Computed values

According to HSE, Rb2Hg2Cd4Te7 [P42nm] has an energy of formation of -0.64 eV/atom.

At the r²SCAN level, YbB2 [P6/mmm] shows an energy of formation of -0.49 eV/atom.

According to r²SCAN, MgInS2 [Fd-3m] has an energy of formation of -1.01 eV/atom.

According to r²SCAN, NbBSe [P-3m1] has an energy of formation of -0.92 eV/atom.

At the r²SCAN level, DyCu2P2 [P-3m1] shows an energy of formation of -0.85 eV/atom.

According to GGA-PBEsol, V3NiB5 [Cmcm] has an energy of formation of -0.74 eV/atom.

According to r²SCAN, ordered ScTe0.5S0.5 [P63/mmc] has an energy of formation of -1.76 eV/atom.

At the r²SCAN+rVV10 level, CuAlTeSe [I212121] shows an energy of formation of -0.54 eV/atom.